gas-phase ligand-exchange reaction SnH₂Cl₂ + BH₃ → SnH₃Cl + BH₂Cl by ωB97M-V//ωB97X-D3(BJ) (remark: not checked against measurements) -> ΔH‡(298 K) relative to separated reactants on the singlet surface 0.8 kJ mol⁻¹
gas-phase abstraction from Hf(CH₃O)₄ by CH₃ to form Hf(CH₃O)₃(HCHO) and CH₄ by PW6B95-D3(BJ)//ωB97X-D3(BJ) (remark: the same calculation in ωB97M-V missed its lab check on activation energies) -> enthalpy barrier at 298 K with respect to the free reactants on the doublet potential energy surface 28.8 kJ mol⁻¹
reaction MoO₂F₂(g) + Si₂Cl₆(g) → MoO₂(SiCl₃)F(g) + SiCl₃F(g) by ωB97M-V//ωB97X-D3(BJ) (remark: not checked against measurements) -> ΔH‡(298 K) relative to separated reactants on the singlet surface 187.5 kJ mol⁻¹
gas-phase abstraction Rh(EtCp)(cod) + OH → Rh(cyclo[C(CHCH3)CHCHCHCH])(cod) + H2O, cod: 1,5-cyclooctadiene by ωB97M-V//ωB97X-D3(BJ) (remark: this method missed its lab check on activation energies) -> enthalpy barrier at 298 K with respect to the free reactants on the doublet potential energy surface -27.2 kJ mol⁻¹